DFT results

According to RPBE at r2SCAN's lattice, a nearest-neighbor C_N–C_Si pair in beta-Si3N4 (q = +2, point group C1, approximately Cs) has a mean C–N distance over 2 neighbors of the defect C with the shorter nearest-N distance of 1.375 Å and a C–N bond length (3rd shortest at the defect) of 1.446 Å.